Calculated properties

PBEsol gives TiCo2Al(1 0 0) surface [No. 44] (7.7 Å thick film) a density of states N(E) averaged over approximately E_F ± 0.2 eV of 0.883 states/eV per atom, a spin polarisation near the Fermi level of -37.51 % and a maximum atom-resolved spin moment of 0.939 μB. PBEsol predicts that YbZnPb(10-10) surface [No. 186] (16.3 Å thick film) has a density of states N(E) averaged over approximately E_F ± 0.2 eV of 2.766 states/eV per atom.